First-principles data

When Sr on Hf's site next to Sr on Hf's site in HfZrO4 (Pc) (polar orthorhombic phase, Hf and Zr in alternate (001) planes, charge -2, atom: Sr with 8 O at 2.23 to 2.73 Å, part of the defect) is calculated with PBEsol ΔSCF on r2SCAN geometries (remark: such values missed their lab check, which had only other elements), the core-level Sr 3d binding-energy shift (relative to Sr on Hf's site at charge -2) is 0.06 eV.